First-principles data

| compound | space group | case | theory | remark | result |
|---|---|---|---|---|---|
| CrMo3Ru2 | R-3m | -1.2% biaxial strain in the (11-20) plane | r2SCAN+SOC | - | calculated band gap 0.00 eV |
| NaCuS | P63/mmc | - | DFT-LDA | doubtful: it includes the strain energy of another functional's geometry | formation enthalpy -0.73 eV atom⁻¹ |